Calculated properties

the transition state of the gas-phase ligand exchange NbH3Cp2 + Al(CH3)3 → NbH2(CH3)Cp2 + AlH(CH3)2 (via the spin-singlet route) was studied in ωB97X-D3(BJ), where its interatomic distance R(Nb-H) of the cleaving bond equals 2.37 Å, its MBO of the breaking Nb–H bond equals 0.33, its interatomic distance R(Al-C) of the cleaving bond equals 2.04 Å, its MBO of the breaking Al–C bond equals 0.83, its r(Nb–C) for the bond being formed equals 3.03 Å and its Mayer bond order (MBO) of the Nb–C bond being formed equals 0.27.
Within ωB97X-D3(BJ), the vapor-phase conversion of NbBr₅ and Si₂H₆ into NbHBr₄ and SiH₃SiH₂Br by exchange of ligands is found to have a r_Nb–H (new bond in product 1) of 1.69 Å, a Mayer's bond order for the new niobium-hydrogen bond in the first-listed product of 0.94, a Hirshfeld partial charge on the Nb atom of the first product of 0.59 e, an interatomic distance R(Si-Br) of the newly created bond in the second product of 2.23 Å, a Mayer bond order (MBO) of the newly formed Si–Br bond in the second product of 1.11 and a Hirshfeld atomic charge of silicon at the reaction centre in the second product of 0.22 e.